Calculated properties

formula; case; method; remark; result
H-terminated Si(100)-(2×1) (one H per dimer atom); band of the bend of SiH bonded to three Si (10 modes per cell) at the reacting site before the step Si-H* + MoCl5 → Si-MoCl4* + HCl, simulation cell of 1.2 nm²; DFT-PBEsol; -; harmonic band position averaged over modes with intensities as weights 585 cm-1
hydroxylated α-cristobalite SiO2(101) (single silanols, 4.9 OH/nm²); "band of the O-H stretch of OH bonded to Si (the higher in wavenumber of 2 such; 2 modes per cell) at the reacting site after the step Hf-O-H* + HfCl4 → Hf-O-HfCl3* + HCl (earlier: HfCl4 binds at O-H and loses Cl as HCl, then H2O replaces the grafted group's Cl with OH, releasing HCl (three times)), simulation cell of 1.6 nm²"; r2SCAN+rVV10; "such values missed their lab check in r2SCAN+rVV10; the product may have lower forms"; "harmonic band position averaged over modes with intensities as weights 3795 cm-1; 0→1 transition wavenumber (Morse oscillator estimate) 3606 cm-1; ν̃_harm with H replaced by ²H 2764 cm-1"